First-principles data

compound  space group  case  theory  remark  result
Cu  Fm3̄m, no. 225  Co-F complex formed by replacing two Cu atoms with one Co and one F, supercell of 108 sites, pair distance 2.12 Å, ideal sites 2.53 Å apart, 2 shared host neighbours  r²SCAN  a lower filling of the d orbitals may be missing  μ(Co) 1.88 Bohr magnetons; μ(F) 0.01 Bohr magnetons
AuAl₂  Fm3̄m, no. 225  vacancy-mediated migration of cobalt, substitutional on the Al site, paired with V_Al  RPBE on r2SCAN geometries  -  magnetic moment of the cobalt atom in the minimum-energy configuration 0.82 Bohr magnetons